DFT results

| Compound | Case | Theory | Remark | Result |
|---|---|---|---|---|
| amorphous In-Ga-Zn oxide (In:Ga:Zn = 1:4:1) | Ga atom (bonded to 4 O; 3.93 Å from the defect) at an O vacancy (charge 0; the missing O was bonded to 3 Ga; nearest metals Ga at 1.4 Å, Ga at 1.6 Å, Ga at 2.1 Å, Ga at 2.8 Å and Ga at 3.4 Å) | r²SCAN | not checked against measurements; a learned potential made the glass; with the core hole its sign may differ | initial-state Ga 1s binding energy relative to the average for gallium in the defect-free film 0.02 eV; initial-state gallium 1s core-electron binding energy minus that of the same atom without the defect 0.01 eV |
| I transfer from adsorbed Al(acac)I to the Al/Ir-terminated IrAl(110) surface to leave adsorbed Al(acac) | acac: acetylacetonate | optB88-vdW//rev-vdW-DF2 | the same calculation in rev-vdW-DF2 missed its lab check; DFT didn't follow the whole path | forward activation barrier from the adsorbed reactant 0.15 eV |